Se-for-Ge substitution at site 4 in plane 2 of the a-Ti0.50(Si,Ge)0.50-on-Si0.5Ge0.5 contact (coordination 2 Ti + 2 Ge + 1 Si, sample 10)
functional: r²SCAN (VASP, relaxed)
segregation energy with respect to a bulk site: -2.01 eV
ΦBn shift: 0.0111 eV
dopant-induced volume change: -6.11 Å3

P substituting for Ge in plane 2 (site 3, 1 Ge and 3 Si neighbors) at the a-Ti0.33(Si,Ge)0.67/Si0.5Ge0.5 interface, sample 3
functional: r²SCAN (VASP, relaxed)
segregation energy with respect to a bulk site: -0.73 eV
ΦBn shift: -0.584 eV
dopant-induced volume change: -4.93 Å3

In for Si in plane 2 (site 1, with 1 Ge and 3 Si as neighbours) at a contact of amorphous Ti0.33(Si,Ge)0.67 on Si0.5Ge0.5, sample 4
functional: r²SCAN (VASP, relaxed)
segregation energy with respect to a bulk site: -1.01 eV
ΦBn shift: 0.229 eV
dopant-induced volume change: 8.11 Å3

Ga for Si in plane 3 (site 2, with 1 Ge and 3 Si as neighbours) at a contact of amorphous Ti0.50(Si,Ge)0.50 on Si0.5Ge0.5, sample 13
functional: PET-MAD (a learned potential, unrelaxed)
segregation energy with respect to a bulk site: -0.0155 eV

wide sample 1 of an amorphous Ti0.50Si0.50 contact on Si with Se at interstitial site 1 of the film (neighbours: 4 Ti, 6 Si)
functional: r²SCAN (VASP, relaxed)
segregation energy with respect to a bulk site: -0.553 eV
ΦBn shift: -0.0769 eV
dopant-induced volume change: 11.6 Å3

P_Si defect coordinated to 3 Ti and 3 Si at site 4 in plane 2 of Si/a-Ti0.50Si0.50 junction sample 17
functional: r²SCAN (VASP, relaxed)
segregation energy with respect to a bulk site: -0.463 eV
ΦBn shift: -0.188 eV
dopant-induced volume change: -1.92 Å3

amorphous Ti0.50Ge0.50 contact on Ge (sample 2) with Se in place of the Ge atom at site 1 in the film (adjacent to 1 Ti and 5 Ge)
functional: PET-MAD (a learned potential, unrelaxed)
segregation energy with respect to a bulk site: -1.36 eV

In for Si in plane 2 (site 2, with 4 Si as neighbours) at a contact of amorphous Ti0.50Si0.50 on Si, sample 10
functional: r²SCAN (VASP, relaxed, spin orbit: False)
segregation energy with respect to a bulk site: -0.808 eV
ΦBn shift: 0.263 eV
dopant-induced volume change: 6.29 Å3

atom of phosphorus inserted among 3 Zr and 3 Si neighbours in a void of the amorphous Zr0.50Si0.50 contact film on Si (sample no. 2, site no. 2)
functional: PET-MAD (a learned potential, unrelaxed)
segregation energy with respect to a bulk site: -0.0159 eV

substitutional B on Si site 6 (6 Ti, 1 Ge and 1 Si neighbors) in the amorphous Ti0.33(Si,Ge)0.67 contact layer on Si0.5Ge0.5 (sample 2)
functional: r²SCAN (VASP, relaxed)
segregation energy with respect to a bulk site: 0.252 eV
ΦBn shift: -0.0287 eV
dopant-induced volume change: -1.25 Å3

S_Ge defect at film site 8 of the a-Ti0.50(Si,Ge)0.50/Si0.5Ge0.5 contact (coordinated by 4 Ti and 2 Ge, wide sample 3)
functional: r²SCAN (VASP, relaxed, force limit: 0.01)
segregation energy with respect to a bulk site: -3.47 eV
ΦBn shift: 0.00742 eV
dopant-induced volume change: 1.92 Å3

Sb substituting for Si in the film (site 1, 1 Ge and 3 Si neighbors) of the amorphous Ti0.50(Si,Ge)0.50/Si0.5Ge0.5 contact (sample 7)
functional: PET-MAD (a learned potential, unrelaxed)
segregation energy with respect to a bulk site: -0.14 eV